Task: estimate the DFT-r2SCAN result for Li2MgTiO4 (Pmn21).
Answer: high-frequency dielectric constant 3.10, minimum optical phonon frequency at q = 0 137 cm-1, maximum phonon frequency ω_max at Γ (with NAC) 858 cm-1 and average frequency of the IR-active modes 442 cm-1

Q: What does DFT-HSE06 give for Zr3TiNb4O12N4 (P1)?
A: The high-frequency dielectric constant is 6.50, the minimum optical phonon frequency at q = 0 is 101 cm-1 and the maximum phonon frequency ω_max at Γ (with NAC) is 849 cm-1.

Task: estimate the PBEsol+U, on the structure from r2SCAN+U result for Be15CrO16 (P-4m2).
Answer: high-frequency dielectric constant 3.50

Task: estimate the r2SCANh result for NdTiNbO6 (P21/c).
Answer: high-frequency dielectric constant 4.67, minimum optical phonon frequency at q = 0 69 cm-1 and maximum phonon frequency ω_max at Γ (with NAC) 880 cm-1

Q: What does DFT-HSE06 give for La2ZnTiO6 (P21/c)?
A: The high-frequency dielectric constant is 4.70, the minimum optical phonon frequency at q = 0 is 85 cm-1 and the maximum phonon frequency ω_max at Γ (with NAC) is 712 cm-1.

Task: estimate the r2SCANh result for Li5Sc4NbRh4CdSn5 (I-4).
Answer: high-frequency dielectric constant 18.21, minimum optical phonon frequency at q = 0 93 cm-1 and maximum phonon frequency ω_max at Γ (with NAC) 404 cm-1

Task: estimate the DFT-r2SCAN result for K2LiTaSe2S2 (Fmm2).
Answer: high-frequency dielectric constant 4.38

Q: What does DFT-r2SCAN give for Li2SrCa2Ge2Te4Se2 (R-3m)?
A: The high-frequency dielectric constant is 9.11.